Simulation summary

Zn3Cd2S2Te3 (R3m), (0001) biaxial strain, ε = +2%
functional: DFT-HSE06
strain perpendicular to the (0001) plane: -1.276 %

Sc2CoCGe (C2/m)
functional: DFT-HSE06
density of states N(E) averaged over approximately EF ± 0.2 eV: 0.389 states/eV per atom